Computed values

Mn3Co3Ga2 in R3m (double counting: fixed, bands: r2scan, kelvin: 600) was studied in r2SCAN+DMFT at 600 K with a fixed double counting, where its magnetic-ion PDOS normalized to the total DOS at the poorer DMFT gap edge (0 when the gap is absent or determined by a wide band) equals 0.00 % and its average long-lived magnetic moment of the Mn atoms from DMFT equals 2.58 μ_B.
When MnSe (Fm-3m) is measured, the cohesive energy is 680 kJ/mol (heats of formation). When MnSe (α, NaCl type, Fm-3m) is measured, the density is 5.456 g/cm³ (X-ray lattice constant). NiAs-type manganese monoselenide was studied in DFT (r2SCAN), where its calculated density equals 5.63 g/cm³, its energy relative to competing phases equals 14 meV atom⁻¹ and its cohesive energy E$_{c}$ equals 3.80 eV per atom.